Calculated properties

gas-phase dissociative ionization e⁻ + Co(NH2)(chd) → Co(NH2) + chd⁺ + 2 e⁻, chd: 1,3-cyclohexadiene by CCSD(T)//ωB97X-D3(BJ) (remark: not checked against measurements; a ground state's spin is unsure; spin-contaminated) => thermodynamic threshold energy at 0 K 10.44 eV
gas-phase dissociative ionization e⁻ + Ta(OEt)2 → Ta(OEt) + OEt⁺ (rearranged) + 2 e⁻ by CCSD(T)//ωB97X-D3(BJ) (remark: not checked against measurements; a ground state's spin is unsure; spin-contaminated) => thermodynamic threshold energy at 0 K 11.77 eV
the gas-phase dissociative electron attachment e⁻ + As(NEtMe)2(OH) → As(NEtMe)(OH)⁻ + NEtMe by ωB97M-V//ωB97X-D3(BJ) (remark: not checked against measurements) => thermodynamic threshold energy at 0 K 1.67 eV
gas-phase dissociative ionization e⁻ + VH(NHMe)3 → V(NHMe)3⁺ + H + 2 e⁻ by CCSD(T)//ωB97X-D3(BJ) (remark: not checked against measurements; some of this molecule's thresholds have a large triples correction) => thermodynamic threshold energy at 0 K 8.61 eV
gas-phase DEA pathway of TiCl3(NSi2H6) with TiCl3⁻ as the ionic fragment and NSi2H6 as the neutral fragment by CCSD(T)//ωB97X-D3(BJ) (remark: not checked against measurements; a large triples correction) => thermodynamic threshold energy at 0 K 2.11 eV
reaction TiCl4(CO)(g) + e⁻ → TiCl3(CO)⁺(g) + Cl⁻(g) + e⁻ by CCSD(T)//ωB97X-D3(BJ) (remark: not checked against measurements; some of this molecule's thresholds have a large triples correction) => thermodynamic threshold energy at 0 K 7.84 eV
gas-phase dissociative ionization e⁻ + TeMe(NiPr2) → Te(NiPr2) + CH3⁺ + 2 e⁻ by PBE0-D3(BJ)//ωB97X-D3(BJ) (remark: not checked against measurements) => thermodynamic threshold energy at 0 K 11.99 eV
gas-phase dissociative ionization e⁻ + ScH(tBu)2 → ScH(tBu)⁺ + tBu + 2 e⁻ by r2SCAN-D4//ωB97X-D3(BJ) (remark: not checked against measurements) => thermodynamic threshold energy at 0 K 7.98 eV
gas-phase dissociative electron attachment e⁻ + Rh(dmae) → Rh + dmae⁻, dmae: 2-dimethylaminoethoxo by CCSD(T)//ωB97X-D3(BJ) (remark: not checked against measurements; a ground state's spin is unsure; an atom's spin-orbit lowering may be too small) => thermodynamic threshold energy at 0 K 1.64 eV
gas-phase dissociative electron attachment e⁻ + MgCl(NHtBu) → Mg(NHtBu)⁻ + Cl by CCSD(T)//ωB97X-D3(BJ) (remark: not checked against measurements) => thermodynamic threshold energy at 0 K 3.74 eV
gas-phase dissociative electron attachment e⁻ + B(CH2SiMe3)Cl2 → B(CH2SiMe3)Cl⁻ + Cl by CCSD(T)//ωB97X-D3(BJ) (remark: not checked against measurements) => thermodynamic threshold energy at 0 K 4.43 eV
the gas-phase dissociative electron attachment e⁻ + BCl2(iPr-amd) → BCl2⁻ + iPr-amd, iPr-amd: N,N'-diisopropylacetamidinato by ωB97M-V//ωB97X-D3(BJ) (remark: not checked against measurements) => thermodynamic threshold energy at 0 K 4.08 eV